First-principles data

| formula | space group | system | method | result | experiment |
|---|---|---|---|---|---|
| tetragonal W-Ni-Au compound WNi$_2$Au | P4/mmm | in the unit cell of WNi$_2$Cu | GGA-PBEsol | basal-plane ρ$_e$-ph at 300 K 7.119 micro-ohm cm; phonon contribution to the c-axis resistivity at 300 K 8.146 micro-ohm cm; EPC constant λ 0.246; mean free path l$_e$ of conduction electrons at 300 K 13.23 nm | - |
| monoclinic Mg$_2$Si$_2$PAs$_3$ | C2 | - | GGA-PBEsol | ΔE$_f$ -0.32 eV atom⁻¹ | - |
| w-BN | - | +2.4% uniaxial strain parallel to [1-100] | PBEsol on HSE06 bands with spin–orbit coupling | electron mobility (directional average, 300 K) 2165 cm² V⁻¹ s⁻¹; longitudinal electron mobility (parallel to stress, 300 K) 1855 cm² V⁻¹ s⁻¹; average μ$_e$ perpendicular to the stress direction at T = 300 K 2319 cm² V⁻¹ s⁻¹; hole mobility at 300 K averaged over x, y and z 675.2 cm² V⁻¹ s⁻¹; μ$_p$ (∥ stress, 300 K) 382.0 cm² V⁻¹ s⁻¹; average hole mobility perpendicular to the stress at 300 K 821.9 cm² V⁻¹ s⁻¹ | BN (cubic, F-43m): hole mobility = 500 cm²/(V s) (5e+18 carriers per cm³, Hall mobility, p-type); BN (zincblende, F-43m): electron mobility = 200 cm²/(V s) (n-type, highest achieved, donor density 6e16 cm-3) |
| LiCuGa2O4 | P-6m2 | - | r²SCAN | mean atomic volume 10.8 Å3/atom | - |